DFT results

compound; symmetry; system; theory; remark; result
Fr5Br2I3; C2/m; (110) surface, 10.1 Å film; HSE06; -; ionization energy 5.79 eV
Cs3Na3As2; R-3m; neutral Na vacancy, 32-atom cell; r²SCAN; -; "net spin moment of the cell 1 μB; largest spin moment on one atom 0.275 μB"
La2Ag4ZnGa3; P-4m2; -; LDA; -; density of states within about 0.4 eV of the Fermi level 0.632 states/eV per atom
YBiSb4O8BrCl; I4mm; -; TPSS; -; energy of formation -1.70 eV/atom
MnP-type PdSi; Pnma; Mg-for-Pd substitution, 1/16 substitution; HSE06; -; density of states within about 0.4 eV of the Fermi level 0.240 states/eV per atom
ordered Zr0.5Ti0.5C; R-3m; -; PET-OMat-S (machine-learned potential); -; volume 11.6 Å³/atom
Co2Cu2Al; I4/mmm; (001) surface, 21.3 Å film; PBEsol; -; "density of states within about 0.2 eV of the Fermi level 1.105 states/eV per atom; spin polarisation near the Fermi level -65.04 %; largest spin moment on one atom 0.777 μB; magnetocrystalline anisotropy (positive for an easy axis) -0.110 meV/atom; magnetocrystalline anisotropy per area of the film (positive for an easy axis) -3.358 mJ/m²; orbital moment of the most magnetic element 0.025 μB"
Y2RuNiGa4; Amm2; -; r²SCAN; -; "lattice constant a 6.802 Å; lattice constant b 4.111 Å; lattice constant c 10.16 Å"
Ti2Si; P-62m; -; MS-PBEl; -; energy of formation -0.66 eV/atom
PbRuO3; P2_1/m; -; HSE06+D3; -; hole mass (harmonic mean over directions) 0.732 m_e
ScPd5S; P4/mmm; neutral S vacancy, pure-element reservoirs, 28-atom supercell; rev-vdW-DF2; doubtful: it includes the strain energy of another functional's geometry; defect formation energy 1.30 eV
Cs2SrMgBi2; P-4m2; neutral Cu in an interstitial position, pure-element reservoirs, 24-atom supercell; MACE-MPA-0+D3(BJ) (machine-learned potential); doubtful; defect formation energy 1.12 eV
Au5Sn; R32; -; mBEEF; -; density of states within about 0.4 eV of the Fermi level 0.274 states/eV per atom
Zr2CoNi3Ge3; Amm2; -; PET-OMat-S (machine-learned potential); -; volume 14.4 Å³/atom
CaHf3N4; P6_3/mmc; -; HSE12s; -; density of states within about 0.4 eV of the Fermi level 0.201 states/eV per atom
Cu7Zn2Ga2(010); Imm2; t_film = 10.8 Å; r²SCAN; -; surface energy 1.33 J/m2